Computed values

Ca2PdIn in P4/mmm, (110) surface, 7.4 Å film | HSE06 (remark: doubtful: it includes the strain energy of another functional's geometry) | surface energy 0.74 J/m²
MoPAs in #36, (010) slab, 5.7 Å film | LDA | work function 5.05 eV